DFT results

gaseous Ru(PhEt) (name: (ethylbenzene)ruthenium) was studied in ωB97M-V//ωB97X-D3(BJ), where its ruthenium 5s content of the orbital containing the added electron in the relaxed negative ion equals 81 %, its fraction of the relaxed anion's excess-electron orbital outside the occupied free-atom shells equals 14 % and its rms radius of the anion orbital holding the extra electron after geometry relaxation equals 2.8 Å.
Within r2SCAN+rVV10, one Cd atom on free-standing pristine hexagonal bilayer SiO2 (where it lands, in a periodic sheet of 84 atoms) is found to have an E_HOMO − E_vac (atom side) of -5.71 eV and an energy of the lowest unoccupied state referenced to the atom-side vacuum level of -2.42 eV.
Within r2SCAN-D4//ωB97X-D3(BJ), dissociative ionization of gas-phase CoF₂(NH₂) by electron impact to give CoF(NH₂)⁺ + F + 2e⁻ (remark: not checked against measurements; a ground state's spin is unsure) is found to have a thermodynamic threshold energy at 0 K of 12.94 eV.
the CH₂CHC adsorbate on Ru(101̄1) was studied in rev-vdW-DF2 (remark: this method missed its lab check), where its energy of formation from CH₄(g) and H₂(g) equals 1.84 eV.
AlH₂(N(CH₃)₂)(a) → AlH(N(CH₃)₂)(a) + H(a) on IrAl (110) with Al/Ir termination was studied in rev-vdW-DF2 (remark: this method puts whole depositions too far uphill; a bond is so stretched that an adsorbate may be little more than its pieces), where its Δ_rE for separately adsorbed species equals -0.21 eV.
CH₃O(ads) → HCHO(ads) + H(ads) on CoAl(110) with mixed Al/Co termination was studied in rev-vdW-DF2 (remark: not checked against measurements), where its Δ_rE for separately adsorbed species equals -0.16 eV.
Within HISS + one-dimensional multiphonon theory with HSE06 coupling, an O interstitial defect in β-Si₃N₄ (μ_tot(q = +1) = 1 μB, μ_tot(q = 0) = 0 μB, q = 0 in a metastable atomic configuration) (remark: from an extrapolated curve; such values missed their lab check badly, and real capture can be far faster) is found to have a σ_p(T = 300 K) for direct multiphonon capture of a hole at a defect of charge 0 of 1e-14 cm².
A defect pair of an O vacancy and a F-on-O substitution in HfZrO₄ [Pc] (atomically ordered alloy, global-minimum geometry for each charge state q) was studied in HSE06 (remark: the supercell may bias an open shell's anisotropy; not checked against measurements), where its lowest eigenvalue of the elastic dipole tensor in charge state 0 (positive for lattice expansion) equals -3.9 eV, its intermediate eigenvalue of the elastic dipole tensor in charge state 0 (positive for lattice expansion) equals 0.3 eV and its largest principal value of the elastic dipole tensor in charge state 0 (positive for lattice expansion) equals 4.1 eV.
The reaction O-[C4H12NSi]* + WF6 → O-WF5* + [C4H12NSi]F at a full inhibitor layer of bis(dimethylamino)dimethylsilane (bound by SiMe2(NMe2)2 + H* → SiC4H12N* + C2H7N; 1.8 per nm²) on non-crystalline Al₂O₃ with 7.2 surface OH groups per square nanometer (1.11 nm² periodic slab model) was studied in r2SCAN+rVV10 (remark: an unconfirmed saddle; one patch of a glass that a learned potential made; the slab has a lower form), where its TS bond length of the reacting Si–F pair equals 1.92 Å, its TS bond length of the reacting W–O pair equals 1.87 Å, its TS bond length of the reacting Si–O pair equals 1.86 Å and its TS bond length of the reacting W–F pair equals 2.08 Å.
Al_Hf point defect in a-HfO₂ sandwiched by Pt(111) contacts (N = 9.9×10¹³ cm⁻², a-HfO₂ site coordinated to 7 O, 9.0 Å from the electrode's outermost plane at interface 2) was studied in r²SCAN (remark: one site in one model; the defect moves or rebonds away from this site), where its defect charge state q at the Fermi level of the electrode equals -1 e, its change in the electrode's Bader electron count caused by the defect equals -0.39, its Bader charge of the Al atom equals 2.58 e and its nearest-neighbour distance of the Al atom (Al–O) equals 1.79 Å.
The reaction Si-CH3 + H2 → Si-H + CH4 of one molecule with one Si-CH3 bond in amorphous SiC:H with a hydrogen content of 42 at.% (simulation cell Si₄₀C₄₄H₆₀) (at the bond giving the lowest saddle point located) was studied in PBE0-D3(BJ) on r2SCAN+rVV10 geometries (remark: barely checked against measurements; the glass is a bond-switching model; probably about 0.2 eV too low, to judge by coupled cluster on molecules), where its activation barrier ΔE‡ referenced to the molecule's most stable precursor state at the bond equals 2.13 eV.
Within optB88-vdW//rev-vdW-DF2, the CHCHO adsorbate on Mo(111) (remark: the same calculation in rev-vdW-DF2 missed its lab check) is found to have an E_form (ref. CH₄(g), H₂O(g), H₂(g)) of 0.86 eV.